With GGA-PBEsol, we obtain for the (111) surface of NiSi2 (Fm-3m) (12.5 Å film) a calculated band gap of 0.00 eV.

Calculations on a (001) film of ScLuO3 (about 12 Å thick (on the ordered crystal's own axes), with S for the outermost O) with PW91 yield an electron affinity of 4.05 eV.